Simulation summary

| Formula | Space group | System | Theory | Result |
|---|---|---|---|---|
| Cd1 Mg1 Se3 Zn1 | P6_3mc | - | r²SCAN | volume 25.9 Å³ per atom |
| Ge1 Hg3 O4 | P1 | under biaxial strain of -1.5% in the (100) plane | rev-vdW-DF2 | energy relative to the unstrained cell 2.557 meV/atom; mean in-plane stress, positive in tension -1.334 GPa |